Compound; Space group; System; Theory; Remark; Net spin moment of the cell [μB]; Largest spin moment on one atom [μB]
KCrP2S7; C2; As incorporated on the S sublattice (As_{S}) (site 4 of 4), x_As = 4.76%; r2SCAN; -; 8; 2.723
In4Se3S; P3m1; Bi incorporated on the Se sublattice (Bi_{Se}) (site 2 of 3), x_Bi = 8.33%; r2SCAN+D3(BJ); doubtful: the moment doesn't fit the electron count, so bands are partly filled on this k-mesh; 0.778; 0.259
HgMnO3; Pm-3m; neutral Mn vacancy, 40-atom cell; r2SCAN; -; 19.86; 2.341
Li5SbO5; C2/m; neutral Li vacancy defect (Vac_{Li}) (site 1 of 3), 44-atom host supercell; PBEsol; doubtful: the moment doesn't fit the electron count, so bands are partly filled on this k-mesh; 0.889; 0.089